Computed values

Formula & Space group & Case & Theory & Remark & Result & lab value \\
\hline
cubic LaCoO3 & Pm-3m & at 7.5 GPa & DFT-LDA & doubtful: the result may owe much to the strain of another method's geometry & net spin moment 0.29 μ_B/atom & LaCoO3 (phase not stated): saturation moment per atom 0.14 μB (film, 10 K, epitaxially strained on LSAT(111)) \\
Ti2SiO6 & #5 & -2% uniaxial strain along [001] & DFT (PBEsol) & doubtful & m_e* 1.78 m₀ & - \\